[ωB97M-V//ωB97X-D3(BJ)] gas-phase electron-impact dissociative ionization Si2HCl5 + e⁻ → Cl⁺ + SiCl3SiHCl + 2e⁻, parent molecule: pentachlorodisilane (remark: not checked against measurements): thermochemical threshold energy at 0 K = 17.63 eV
[PBE0-D3(BJ)//ωB97X-D3(BJ)] ion-pair process e⁻ + GaH(OH2) → [GaH]⁻ + [H2O]⁺ + e⁻ (gas phase) (remark: not checked against measurements): thermochemical threshold energy at 0 K = 12.47 eV
[PBE0-D3(BJ)//ωB97X-D3(BJ)] electron attachment to an isolated SnF2(OH) molecule with dissociation into neutral SnF2 and the OH⁻ anion (remark: not checked against measurements): thermochemical threshold energy at 0 K = 0.01 eV
[B2GP-PLYP-D3(BJ)//ωB97X-D3(BJ)] the gas-phase ion-pair formation e⁻ + TeH(SMe) → Te(SMe)⁺ + H⁻ + e⁻ (remark: not checked against measurements; a ground state's spin is unsure): thermochemical threshold energy at 0 K = 10.06 eV
[PBE0-D3(BJ)//ωB97X-D3(BJ)] reaction SnBrI(g) + e⁻ → SnBr⁺(g) + I⁻(g) + e⁻ (remark: not checked against measurements): thermochemical threshold energy at 0 K = 6.88 eV
[r²SCAN-D4//ωB97X-D3(BJ)] gas-phase ion-pair formation e⁻ + Mo(NtBu)Me → Mo(NtBu)⁺ + CH3⁻ + e⁻ (remark: not checked against measurements): thermochemical threshold energy at 0 K = 8.77 eV
[ωB97M-V//ωB97X-D3(BJ)] the gas-phase dissociative ionization e⁻ + GaFI2 → GaI2⁺ + F + 2 e⁻ (remark: not checked against measurements): thermochemical threshold energy at 0 K = 12.44 eV
[B2GP-PLYP-D3(BJ)//ωB97X-D3(BJ)] gas-phase DEA reaction ClO2 + e⁻ → ClO⁻ + O (remark: not checked against measurements): thermochemical threshold energy at 0 K = 0.24 eV
[r²SCAN-D4//ωB97X-D3(BJ)] the gas-phase dissociative ionization e⁻ + ZnH(SH) → Zn(SH) + H⁺ + 2 e⁻ (remark: not checked against measurements): thermochemical threshold energy at 0 K = 16.88 eV
[PBE0-D3(BJ)//ωB97X-D3(BJ)] reaction WH2F(g) + e⁻ → WHF⁺(g) + H⁻(g) + e⁻ (remark: not checked against measurements): thermochemical threshold energy at 0 K = 10.71 eV
[B2GP-PLYP-D3(BJ)//ωB97X-D3(BJ)] the gas-phase dissociative electron attachment e⁻ + BMe2(OH) → BMe2 + OH⁻ (remark: not checked against measurements): thermochemical threshold energy at 0 K = 4.59 eV
[r²SCAN-D4//ωB97X-D3(BJ)] reaction Si(NCO)(g) + e⁻ → Si⁺(g) + NCO⁻(g) + e⁻ (remark: not checked against measurements): thermochemical threshold energy at 0 K = 9.60 eV
[CCSD(T)//ωB97X-D3(BJ)] dissociative ionization of gas-phase ScO(OH) by electron impact to give Sc(OH)⁺ + O + 2e⁻ (remark: not checked against measurements; a large triples correction): thermochemical threshold energy at 0 K = 13.11 eV
[CCSD(T)//ωB97X-D3(BJ)] reaction SnOF2(g) + e⁻ → SnOF⁺(g) + F⁻(g) + e⁻ (remark: not checked against measurements; a ground state's spin is unsure): thermochemical threshold energy at 0 K = 10.45 eV
[PBE0-D3(BJ)//ωB97X-D3(BJ)] gas-phase dissociative ionization e⁻ + TaCl4(dmp) → TaCl3(dmp) + Cl⁺ + 2 e⁻, dmp: 3-dimethylaminopropyl (remark: not checked against measurements): thermochemical threshold energy at 0 K = 16.77 eV
[PBE0-D3(BJ)//ωB97X-D3(BJ)] the gas-phase dissociative electron attachment e⁻ + PdMe → Pd + CH3⁻ (remark: not checked against measurements): thermochemical threshold energy at 0 K = 1.98 eV